Ni2GeSi (space group Pmc2_1), +1.6% strain applied along the [100] axis
functional: rSCAN
remark: doubtful: the k-mesh, or the interpolation on it, may be too coarse
D(E) averaged from about 0.2 eV below to about 0.2 eV above EF: 0.265 states/eV per atom

intermetallic AuAg8 (space group I4/mmm)
functional: DFT (r2SCAN)
D(E) averaged from about 0.2 eV below to about 0.2 eV above EF: 0.264 states/eV per atom

Cs3RbK2Bi2 (space group P3m1)
functional: PBEsol+D3(BJ)
D(E) averaged from about 0.2 eV below to about 0.2 eV above EF: 0.685 states/eV per atom

Rb2KAs (space group P63/mmc)
functional: WC
D(E) averaged from about 0.2 eV below to about 0.2 eV above EF: 0.601 states/eV per atom

hafnium zirconium nitride (HfZrN2) (space group P-6m2)
functional: GW (G0W0@PBE)
D(E) averaged from about 0.2 eV below to about 0.2 eV above EF: 0.259 states/eV per atom

intermetallic LaYZn2Ga2 (space group P-3m1)
functional: DFT (LDA)
D(E) averaged from about 0.2 eV below to about 0.2 eV above EF: 0.530 states/eV per atom

intermetallic ScTaNi4Ga2 (space group P-6m2)
functional: N12
D(E) averaged from about 0.2 eV below to about 0.2 eV above EF: 0.675 states/eV per atom

Y4Co4InGa (space group C2), spins ferromagnetic
functional: hybrid DFT (HSE06)
D(E) averaged from about 0.2 eV below to about 0.2 eV above EF: 0.420 states/eV per atom
spin polarization near the Fermi level: -18.60 %
maximum local spin moment: 1.935 Bohr magnetons